DFT results

r2SCAN+rVV10 gives bayerite (AlH3O3) an Al 3p orbital occupancy per atom of 0.7, a barycentre of the filled part of the Al 3p band referenced to the valence band edge Ev of -3.71 eV, an O 2p orbital occupancy per atom of 5.1, a barycentre of the filled part of the O 2p band referenced to the valence band edge Ev of -2.52 eV, a H 1s orbital occupancy per atom of 0.3 and a barycentre of the filled part of the H 1s band referenced to the valence band edge Ev of -5.43 eV.

r2SCAN+rVV10 predicts that Cl7Cs2Nb3O5 (C2/c) has a formation energy per atom of -2.40 eV/atom.

r2SCAN meta-GGA predicts that Co2MnNPt (P4/mmm) has a Mn atomic magnetic moment μ(Mn) of 3.21 μ_B, a Co atomic magnetic moment μ(Co) of 1.68 μ_B, a Pt atomic magnetic moment μ(Pt) of 0.35 μ_B and a N atomic magnetic moment μ(N) of 0.05 μ_B.

r2SCAN meta-GGA gives NpO7Pa2 (R-3m) a me* in the ab plane of 3.8 m₀.

r2SCAN meta-GGA gives MnNb2W (Fm-3m) an absolute value of the spin moment μS at the Mn site (SOC included) of 2.69 μ_B.

r2SCAN with spin–orbit coupling gives CaO6V2 (C2/c) a VB spin splitting of 0.00 meV, a linear spin-splitting coefficient for holes of 0.00 eV Å, an energy separation of the spin-split conduction bands of 0.00 meV and a CB spin-splitting coefficient α of 0.00 eV Å.

r2SCAN+U gives CoO12Pu3Rb2 (P-1) a Bader volume averaged over Rb sites of 27.5 Å³, a Bader volume averaged over Co sites of 8.0 Å³, a Bader volume averaged over Pu sites of 14.0 Å³ and a Bader volume averaged over O sites of 14.8 Å³.

r2SCAN shifted to the HSE06 gap gives EuGe2K3O7 (P63/mmc) a long-wavelength limit of the optical refractive index n∞ of 1.58, an ε_inf of 2.51, an optical constant n at 589 nm of 1.60, a static electronic birefringence of 0.007, a birefringence at 589 nm of 0.008 and an Abbe number Vd of 52.